First-principles data

Compound & Space group & System & Theory & Remark & Substitutional energy [eV] \\
\hline
As2 Au1 F12 & P-1 & O incorporated on the F sublattice (O$_{\mathrm{F}}$) (site 5 of 6), 1 out of 24 & SevenNet-0 (machine-learned potential) & doubtful: it includes the strain energy of another functional's geometry & 1.8 \\